La<sub>2</sub>Pd<sub>2</sub>Pt<sub>2</sub>Ga<sub>3</sub>Al<sub>3</sub> (P-3m1, trigonal)
functional: PBE
DOS within ~0.4 eV of E<sub>F</sub>: 0.410 states/eV per atom